Simulation summary

formula	case	method	remark	result
α-Al$_2$O$_3$	interstitial Co (Co$_{i}$), charge 0, spin 1/2, about C1 symmetry, nucleus: Al with 5 O at 1.81 to 2.22 Å and 1 Co at 2.07 Å, 2.07 Å from the atom with the most spin	r²SCAN on HSE06 geometries	this charge is never the stable one	quadrupole coupling eQVzz/h of ²⁷Al -18.6 MHz; net spin on the atom (in its Voronoi cell) -0.082 electrons
AlN	S–Hf complex (S$_{N}$–Hf$_{Al}$), charge +1, spin 1/2, about Cs symmetry, nucleus: Al with 3 N at 1.85 to 1.86 Å and 1 S at 2.21 Å, 3.83 Å from the atom with the most spin	hybrid DFT (HSE06)	-	quadrupole coupling eQVzz/h of ²⁷Al 11.3 MHz; field-gradient asymmetry η 0.23; net spin on the atom (in its Voronoi cell) 0.023 electrons; net s spin on the atom (in its PAW sphere) 0.005 electrons; net p spin on the atom (in its PAW sphere) 0.009 electrons; net d spin on the atom (in its PAW sphere) 0.002 electrons